DFT results

| formula | symmetry | method | result |
|---|---|---|---|
| Pt6RuNb2 | C2/m | r²SCAN | interband part of Im ε(ω) at a photon energy of 0.5 eV 95; interband part of Im ε(ω) at a photon energy of 0.75 eV 66; interband part of Im ε(ω) at a photon energy of 1 eV 55; interband part of Im ε(ω) at a photon energy of 1.25 eV 49; interband part of Im ε(ω) at a photon energy of 1.5 eV 46; interband part of Im ε(ω) at a photon energy of 2 eV 31 |
| ScInP2O8 | I-4m2 | r²SCAN | bulk-to-shear modulus ratio 2.17; longitudinal speed of sound 7.73 km/s; transverse speed of sound 4.13 km/s; average sound velocity 4.62 km/s; Debye temperature (Θ_D) 623 K; minimum lattice thermal conductivity κ_min 1.8 W/m-K |
| PdPbAg2Cl8 | P2/m | r2SCAN+rVV10 | calculated E_g^SOC 0.00 eV |
| Y5As4S | I4/m | r²SCAN | interband part of Im ε(ω) at a photon energy of 3 eV 8.7; interband part of Im ε(ω) at a photon energy of 5 eV 8.8 |
| CuInSn | C2/m | HSE | calculated bandgap energy 0.00 eV |
| Sr2SiSe4 | P21/m | HSE | calculated bandgap energy 3.11 eV |
| ThCdRb2O4 | P2/m | r²SCAN | r2SCAN-calculated gap in the absence of spin-orbit effects 2.75 eV |
| K2CeYTe4 | P2/m | r2SCAN+rVV10 shifted to the HSE06 gap | calculated absorption threshold measured from the band-gap energy 1.00 eV; E_onset (direct absorption, α = 10/μm) 3.55 eV; α at 589 nm (direct transitions only) 0.17 per μm; ideal solar cell efficiency for a 0.5 μm thick absorber with direct absorption only 7.0 % |
| AlCu3Pd4 | I4/mmm | r²SCAN | Pd 4d PDOS at E_F (states/eV/Pd atom) 0.15; Cu 3d PDOS at E_F (states/eV/Cu atom) 0.13; Al 3p PDOS at E_F (states/eV/Al atom) 0.36 |
| KSb2O8P | C2/c | r²SCAN | b-axis electron effective mass 0.42 m_e; electron effective mass at 14° from the normal to the ab plane 0.50 m_e; electron effective mass at 14° from the a axis 0.69 m_e |
| Sn3IrY4 | Pmm2 | r²SCAN | total DOS at the Fermi energy calculated with SOC 0.65 per eV per atom |
| ordered Sr0.5Ca0.5Sn | P4/mmm | r²SCAN | number of 5s electrons per tin atom in filled states 1.7; E_F-referenced center of mass of the occupied Sn 5s partial DOS -7.09 eV; number of 5p electrons per tin atom in filled states 3.5; E_F-referenced center of mass of the occupied Sn 5p partial DOS -1.88 eV |
| NiGdP | P63/mmc | r²SCAN | ratio of absorption cross-section to particle volume for a small sphere suspended in water at wavelengths of 400 to 700 nm 19 μm²/μm³; ratio of absorption cross-section to particle volume for a small sphere suspended in water at wavelengths of 700 to 1350 nm 6.8 μm²/μm³ |
| NpBa3Li2O6 | C2/m | HSE | calculated bandgap energy 0.08 eV |
| Al2La2Ge | Cmcm | r²SCAN | G-modulus 45.6 GPa; modulus of elasticity 112 GPa; Poisson ratio 0.22; D_calc 5.19 g/cc; K 66.7 GPa; universal elastic anisotropy (A_U) 0.27 |
| Ru4BaSi4 | P42/n | r²SCAN | avg. Bader vol. (Ba) 23.9 Å3; avg. Bader vol. (Ru) 19.1 Å3; avg. Bader vol. (Si) 13.3 Å3 |